First-principles data

Calculations on Ag2TeI4 (I4/m) (+0.8% biaxial strain in the (100) plane) with GFN1-xTB (tight binding) yield an energy relative to the unstrained cell of 0.453 meV/atom and a mean in-plane stress, positive in tension of 0.245 GPa.

With r²SCAN, we obtain for PbCdS2 (Pmn21) (at a pressure of 1 GPa) (remark: without LO-TO splitting) a highest zone-center phonon frequency of 271 cm⁻¹.

Calculations on NaLi2AgSr2S4 (Cm) with BEEF-vdW yield a hole mass (harmonic mean over directions) of 0.758 m_e and an energy of mixing from NaLi3Sr2S4 and NaAg3Sr2S4 in the Cm structure of 8.237 meV/atom.

With RPA@r2SCAN, we obtain for TaV3Pt4 (I4/mmm) a formation energy of -0.63 eV per atom.